{"compound": "Ta0.54Si0.3Al0.08La0.08O2.19 glass", "method": "r2SCAN+rVV10", "remark": "a learned potential made the glass", "Cahill–Pohl κ_min at 300 K [W m⁻¹ K⁻¹]": 0.78, "high-temperature limit of the Cahill-Pohl minimum thermal conductivity [W m⁻¹ K⁻¹]": 0.84, "compressional wave velocity [km s⁻¹]": 4.19, "transverse sound speed c_T [km s⁻¹]": 2.39}
{"compound": "La0.59Hf0.29Al0.12O1.645 glass", "method": "r2SCAN+rVV10", "remark": "a learned potential made the glass", "Cahill–Pohl κ_min at 300 K [W m⁻¹ K⁻¹]": 0.78, "high-temperature limit of the Cahill-Pohl minimum thermal conductivity [W m⁻¹ K⁻¹]": 0.85, "compressional wave velocity [km s⁻¹]": 4.61, "transverse sound speed c_T [km s⁻¹]": 2.37}
{"compound": "amorphous Al73Zr10Si9Li8 oxide", "method": "r2SCAN+rVV10", "remark": "a learned potential made the glass", "Cahill–Pohl κ_min at 300 K [W m⁻¹ K⁻¹]": 1.3, "high-temperature limit of the Cahill-Pohl minimum thermal conductivity [W m⁻¹ K⁻¹]": 1.7, "compressional wave velocity [km s⁻¹]": 7.40, "transverse sound speed c_T [km s⁻¹]": 4.06}
{"compound": "Sn0.69Zn0.25Ga0.06O1.72 glass", "method": "r2SCAN+rVV10", "remark": "a learned potential made the glass", "Cahill–Pohl κ_min at 300 K [W m⁻¹ K⁻¹]": 0.98, "high-temperature limit of the Cahill-Pohl minimum thermal conductivity [W m⁻¹ K⁻¹]": 1.1, "compressional wave velocity [km s⁻¹]": 5.30, "transverse sound speed c_T [km s⁻¹]": 2.70}
{"compound": "Ge0.05Si0.15Te0.45Se0.35 glass", "method": "r2SCAN+rVV10", "remark": "a learned potential made the glass; the alloy has partly unmixed; its conductivities tend to be high", "Cahill–Pohl κ_min at 300 K [W m⁻¹ K⁻¹]": 0.23, "high-temperature limit of the Cahill-Pohl minimum thermal conductivity [W m⁻¹ K⁻¹]": 0.24, "compressional wave velocity [km s⁻¹]": 2.13, "transverse sound speed c_T [km s⁻¹]": 1.16}
{"compound": "SiZrHfAlOxNy glass (Si:Zr:Hf:Al = 30:27:24:19, O:N = 69:31)", "method": "r2SCAN+rVV10", "remark": "a learned potential made the glass", "Cahill–Pohl κ_min at 300 K [W m⁻¹ K⁻¹]": 1.1, "high-temperature limit of the Cahill-Pohl minimum thermal conductivity [W m⁻¹ K⁻¹]": 1.3, "compressional wave velocity [km s⁻¹]": 5.86, "transverse sound speed c_T [km s⁻¹]": 3.14}
{"compound": "Sn0.8Si0.12W0.08O2.08 glass", "method": "r2SCAN+rVV10", "remark": "a learned potential made the glass", "Cahill–Pohl κ_min at 300 K [W m⁻¹ K⁻¹]": 0.96, "high-temperature limit of the Cahill-Pohl minimum thermal conductivity [W m⁻¹ K⁻¹]": 1.1, "compressional wave velocity [km s⁻¹]": 5.18, "transverse sound speed c_T [km s⁻¹]": 2.72}
{"compound": "amorphous As30Ge24Te26Se20", "method": "r2SCAN+rVV10", "remark": "a learned potential made the glass; its conductivities tend to be high", "Cahill–Pohl κ_min at 300 K [W m⁻¹ K⁻¹]": 0.29, "high-temperature limit of the Cahill-Pohl minimum thermal conductivity [W m⁻¹ K⁻¹]": 0.30, "compressional wave velocity [km s⁻¹]": 2.45, "transverse sound speed c_T [km s⁻¹]": 1.34}
{"compound": "amorphous Al51Mg29Y20 oxynitride with 11% N", "method": "r2SCAN+rVV10", "remark": "a learned potential made the glass", "Cahill–Pohl κ_min at 300 K [W m⁻¹ K⁻¹]": 1.2, "high-temperature limit of the Cahill-Pohl minimum thermal conductivity [W m⁻¹ K⁻¹]": 1.5, "compressional wave velocity [km s⁻¹]": 7.01, "transverse sound speed c_T [km s⁻¹]": 3.78}
{"compound": "Ge0.42Sb0.24Te0.11Se0.23 glass", "method": "r2SCAN+rVV10", "remark": "a learned potential made the glass; its conductivities tend to be high", "Cahill–Pohl κ_min at 300 K [W m⁻¹ K⁻¹]": 0.36, "high-temperature limit of the Cahill-Pohl minimum thermal conductivity [W m⁻¹ K⁻¹]": 0.37, "compressional wave velocity [km s⁻¹]": 2.93, "transverse sound speed c_T [km s⁻¹]": 1.66}
{"compound": "Al0.37Ta0.35Hf0.28O1.99 glass", "method": "r2SCAN+rVV10", "remark": "a learned potential made the glass", "Cahill–Pohl κ_min at 300 K [W m⁻¹ K⁻¹]": 0.92, "high-temperature limit of the Cahill-Pohl minimum thermal conductivity [W m⁻¹ K⁻¹]": 1.0, "compressional wave velocity [km s⁻¹]": 4.82, "transverse sound speed c_T [km s⁻¹]": 2.56}
{"compound": "Sn0.39In0.24Ga0.21Zn0.16O1.615 glass", "method": "r2SCAN+rVV10", "remark": "a learned potential made the glass", "Cahill–Pohl κ_min at 300 K [W m⁻¹ K⁻¹]": 0.95, "high-temperature limit of the Cahill-Pohl minimum thermal conductivity [W m⁻¹ K⁻¹]": 1.1, "compressional wave velocity [km s⁻¹]": 5.13, "transverse sound speed c_T [km s⁻¹]": 2.63}